VAs2O5 [Cmc21]
functional: r2SCAN+U
formation enthalpy: -1.75 eV per atom

Al<sub>4</sub>Be<sub>4</sub>C<sub>5</sub> [P-3m1]
functional: r2SCAN
formation enthalpy: -0.20 eV per atom

Cr<sub>4</sub>NbNi<sub>3</sub>O<sub>12</sub> [R3]
functional: r2SCAN+U
formation enthalpy: -2.07 eV per atom

CrHo<sub>2</sub>O<sub>2</sub>S<sub>4</sub> [P2<sub>1</sub>/m]
functional: r2SCAN+rVV10
formation enthalpy: -2.25 eV per atom

AuMg<sub>2</sub>Zr [P4/mmm]
functional: r2SCAN
formation enthalpy: -0.27 eV per atom

GeSbSe<sub>4</sub> [Cm]
functional: r2SCAN+rVV10
formation enthalpy: -0.25 eV per atom

Ir<sub>2</sub>OS<sub>3</sub> [Pbca]
functional: r2SCAN+rVV10
formation enthalpy: -0.57 eV per atom

C [Pmma], no spin
functional: r2SCAN
formation enthalpy: 0.17 eV per atom
experimental value: C (diamond, Fd-3m): formation enthalpy 1.88 kJ/mol (298 K)

Nb3V2Ge [Cmmm]
functional: r2SCAN
formation enthalpy: -0.15 eV per atom

CGa<sub>3</sub> [C2]
functional: r2SCAN
formation enthalpy: 0.03 eV per atom

Ti3P-type Nb3Si [P42/n]
functional: r2SCAN
formation enthalpy: -0.48 eV per atom

InMnSi [Pnma]
functional: r2SCAN
formation enthalpy: 0.04 eV per atom